Computed values

compound	space group	system	method	remark	result
BiRhTe	P21/c	(100) surface	RPBE	-	adsorption energy of O by RPBE 1.90 eV
(103)-oriented Ni2ZrSi2 surface	I4/mmm	-	RPBE	-	adsorption energy of O by RPBE -1.38 eV; adsorption energy of CO by RPBE -1.26 eV; adsorption energy of O less that of CO by RPBE -0.13 eV
(100)-oriented InNi4Tm surface	F-43m	-	RPBE	-	adsorption energy of O by RPBE -0.68 eV
(111)-oriented Ir2LuB2 surface	Fddd	-	RPBE	-	adsorption energy of O by RPBE -1.49 eV
(001)-oriented Rh2CsSb2 surface	I4/mmm	-	RPBE	-	adsorption energy of O by RPBE 0.65 eV
(010)-oriented PtPd2Ac2Ba surface	Cmcm	-	RPBE	-	adsorption energy of O by RPBE -0.66 eV
(001)-oriented Ag2Ni3Ge surface	P-1	-	RPBE	-	adsorption energy of O by RPBE 0.73 eV; adsorption energy of OOH by RPBE 3.56 eV; adsorption energy of O less that of OOH by RPBE -2.83 eV
(112)-oriented ZnPd2Hf surface	I4/mmm	-	RPBE	-	adsorption energy of O by RPBE -1.15 eV
CrB-type ScSi	Cmcm	(010) surface	RPBE	-	adsorption energy of O by RPBE -1.04 eV
Rh7Si6Te8	P21/c	(100) surface	RPBE	-	adsorption energy of O by RPBE 0.60 eV; adsorption energy of CO by RPBE -0.95 eV; adsorption energy of O less that of CO by RPBE 1.55 eV
NdNi2Sb2	P4/nmm	(101) surface	RPBE	-	adsorption energy of O by RPBE -1.59 eV
(001)-oriented Co2PrB2 surface	I4/mmm	-	RPBE	-	adsorption energy of O by RPBE -2.20 eV; adsorption energy of CH3 by RPBE 0.52 eV; adsorption energy of O less that of CH3 by RPBE -2.73 eV
(001)-oriented Zn2CuPd surface	Pmmn	-	RPBE	-	adsorption energy of O by RPBE 0.69 eV; adsorption energy of CO by RPBE -0.38 eV; adsorption energy of O less that of CO by RPBE 1.07 eV
(010)-oriented Ga3Ir surface	Cmcm	-	RPBE	-	adsorption energy of O by RPBE -0.19 eV
(100)-oriented Ti5SiSb2 surface	I4/mcm	-	RPBE	-	adsorption energy of O by RPBE -2.77 eV
(001)-oriented RhTaTe4 surface	Pmn2_1	-	RPBE	-	adsorption energy of O by RPBE 2.01 eV
(111)-oriented PbCdLi2 surface	F-43m	-	RPBE	relaxed again to a volume 8% larger than its try's	adsorption energy of O by RPBE 0.39 eV; adsorption energy of S by RPBE -1.04 eV; adsorption energy of O less that of S by RPBE 1.42 eV
(100)-oriented RhSbTe surface	P2_13	-	RPBE	-	adsorption energy of O by RPBE 1.45 eV; adsorption energy of OH by RPBE 0.31 eV; adsorption energy of O less that of OH by RPBE 1.15 eV
(0001)-oriented W3ScN6 surface	P6_3/mcm	-	RPBE	-	adsorption energy of O by RPBE 1.43 eV